Sr5In4Ga [P4/mmm] by r²SCAN → width of the hyperbolic region 0.00 eV, average interband contribution to Im(ε) in the 800–2500 nm range 16